Simulation summary

a-InGaZnO4 at a low density of 4.75 g/cm³, O atom (bonded to 1 In, 1 Ga and 1 Zn; 3.16 Å from the defect) at an O vacancy holding one H (charge +1; as H on metal; the missing O was bonded to 1 In and 2 Ga; nearest metals In at 2.0 Å, Ga at 2.7 Å, Ga at 2.9 Å, Zn at 3.2 Å and Zn at 3.3 Å)
functional: LAK on r2SCAN geometries
remark: such values missed their lab check; a learned potential made the glass; includes a lasting rearrangement of the glass
quadrupole coupling C_Q of ¹⁷O: 4.26 MHz